Compound; Symmetry; Case; Method; Result
Ca₂Ir₄ZnSi₃; No. 115; -; DFT-HSE06; density of states within about 0.2 eV of the Fermi level 0.245 states/eV per atom
Rb₂NbCl₆; No. 225; -; rSCAN; density of states within about 0.2 eV of the Fermi level 1.145 states/eV per atom
HCl (hydrogen chloride); No. 221; at 1.5 GPa; DFT-HSE06; "density of states within about 0.2 eV of the Fermi level 0.569 states/eV per atom; mean Fermi velocity 5.276 10⁵ m/s"
Co₃Ni; No. 187; +1% biaxial strain in the (0001) plane; r2SCAN-L; "density of states within about 0.2 eV of the Fermi level 0.902 states/eV per atom; mean Fermi velocity 3.158 10⁵ m/s; spin polarisation near the Fermi level -68.69 %; largest spin moment on one atom 1.732 μB; energy relative to the unstrained cell 2.393 meV/atom; mean in-plane stress, positive in tension 4.362 GPa"